Simulation summary

SiO2 (space group P2_1) was studied in DFT-HSE06 (remark: doubtful), where its hole conductivity effective mass (directional harmonic mean) equals 2.284 mₑ.
Kr (space group Fm-3m) was studied in revTPSS (remark: doubtful), where its hole conductivity effective mass (directional harmonic mean) equals 2.871 mₑ.
Within TASK, ULi6O6 (space group R-3m) (+3% biaxial strain in the (0001) plane) (remark: doubtful) is found to have a hole conductivity effective mass (directional harmonic mean) of 2.484 mₑ.
Within PBEsol+D3(BJ), HAlSeO5 (space group C2/c) (remark: doubtful) is found to have a hole conductivity effective mass (directional harmonic mean) of 2.598 mₑ.
SnCl2F (space group I4/mmm) (at 4 GPa) was studied in MVS (remark: doubtful), where its hole conductivity effective mass (directional harmonic mean) equals 0.483 mₑ.
C5H8N4O4 (space group Cc) was studied in MGGAC, where its hole conductivity effective mass (directional harmonic mean) equals 3.643 mₑ.
Within r²SCAN+D3(BJ), COSe (space group R3m) is found to have a hole conductivity effective mass (directional harmonic mean) of 2.335 mₑ.
PdS2Br6 (space group P-1) (at 4 GPa) was studied in rev-vdW-DF2 (remark: doubtful), where its hole conductivity effective mass (directional harmonic mean) equals 0.844 mₑ.